| Formula | Case | Theory | Remark | Quantum tunnelling correction factor at 100 °C from the Eckart model for the highest transition state | Quantum tunnelling correction factor at 200 °C from the Eckart model for the highest transition state | Quantum tunnelling correction factor at 300 °C from the Eckart model for the highest transition state | Quantum tunnelling correction factor at 400 °C from the Eckart model for the highest transition state |
|---|---|---|---|---|---|---|---|
| gas-phase abstraction Al(CH3CH(CH3)O)(CH3)2 + CH3 → Al(CH3C(CH3)O)(CH3)2 + CH4 | - | ωB97M-V//ωB97X-D3(BJ) | - | 3.5 | 2.1 | 1.7 | 1.5 |
| gas-phase protolysis Ru(C2H5)Cp(CO)2 + CH3OH → Ru(CH3O)Cp(CO)2 + C2H6 | - | ωB97M-V//ωB97X-D3(BJ) | - | 2.1 | 1.6 | 1.3 | 1.2 |
| gas-phase abstraction Pt(MeCp)(CH3)3 + OH → Pt(cyclo[C(CH2)CHCHCHCH])(CH3)3 + H2O | - | ωB97M-V//ωB97X-D3(BJ) | - | 1.1 | 1.1 | 1 | 1 |
| vapor-phase reaction between Ni(dmap)2 and a free H atom that yields Ni(CH$_{3}$N(CH$_{2}$)CH$_{2}$CH(CH$_{3}$)O)(dmap) and H$_{2}$ | dmap: 1-dimethylamino-2-propoxide | ωB97M-V//ωB97X-D3(BJ) | spin-contaminated | 3.8 | 2.2 | 1.7 | 1.5 |
| gas-phase ligand exchange Ru(CH3)Cp(CO)2 + AlH3 → RuH(CH3)(CO)2 + AlH2Cp | - | ωB97M-V//ωB97X-D3(BJ) | - | 1 | 1 | 1 | 1 |
| the gas-phase reaction HfI4 + cyclo[OSiH2OSiH2OSiH2OSiH2] → Hf(OSiH2OSiH2OSiH2OSiH2I)I3 | second reactant: a molecular model of a siloxane ring of four Si; surface modeled: silica | ωB97M-V//ωB97X-D3(BJ) | another of the model's groups binds in the highest saddle, which may lie too low | 1 | 1 | 1 | 1 |
| gas-phase protolysis MoO2Br2 + CH3CH(CH3)OH → MoO2(CH3CH(CH3)O)Br + HBr | - | ωB97M-V//ωB97X-D3(BJ) | - | 1.3 | 1.2 | 1.1 | 1.1 |
| protonolysis reaction BCl3(g) + (CH3)2NNH2(g) → BCl2NHN(CH3)2(g) + HCl(g) | - | ωB97M-V//ωB97X-D3(BJ) | - | 1.4 | 1.3 | 1.2 | 1.1 |